Calculated properties

Task: estimate the hybrid DFT (HSE06) result for orthorhombic MoP2 [Cmc2_1, No. 36] (under an applied pressure of 12 GPa).
Answer: atomic volume 13.6 A^3/atom

Task: estimate the optPBE-vdW result for tetragonal Pt5CuP [P4/mmm, No. 123].
Answer: formation energy -0.21 eV per atom

Task: estimate the WC result for Hf2FeCo6 [C2/m] (+3% biaxial strain in the (010) plane).
Answer: total magnetic moment per atom 0.93 μB per atom

Q: What does B1WC give for PbTi3O7 [P21/m] (-1.5% uniaxial strain along [010])?
A: The theoretical band-gap energy is 3.21 eV.